First-principles data

r2SCAN meta-GGA gives hexagonal MgTiB4 (P6/mmm) an energy of formation of -0.6 eV/atom.
r2SCAN meta-GGA predicts that Li2MgSi (P63/mmc) has an energy of formation of -0.3 eV/atom.
DFT (PBEsol) predicts that tetragonal HfCu (P4/nmm) has an energy of formation of -0.2 eV/atom.
r2SCAN meta-GGA gives monoclinic KGeBrF2 (P21/m) an energy of formation of -2.1 eV/atom.
r2SCAN meta-GGA predicts that orthorhombic RhP (Pnma) has an energy of formation of -0.7 eV/atom.
r2SCAN meta-GGA predicts that GeSi2O6 (P31) has an energy of formation of -2.6 eV/atom.
r2SCAN meta-GGA gives rhombohedral Pb2ZnTeO6 (R3) an energy of formation of -1.3 eV/atom.
r2SCAN meta-GGA predicts that cubic OsHg3 (Pm-3m) has an energy of formation of 0.8 eV/atom.
r2SCAN meta-GGA gives tetragonal LiI3 (P42/m) an energy of formation of -0.7 eV/atom.
r2SCAN meta-GGA predicts that Th3CoBe2Al3 (P-62m) has an energy of formation of -0.3 eV/atom.
r2SCAN+rVV10 gives orthorhombic SnO2 (Pnma) an energy of formation of -1.8 eV/atom. Measurements on SnO2 (P42/mnm) find a formation enthalpy of -577.6 kJ/mol, or -1.995 eV/atom (298 K).
r2SCAN meta-GGA predicts that CsKP3 (Fmmm) has an energy of formation of -0.6 eV/atom.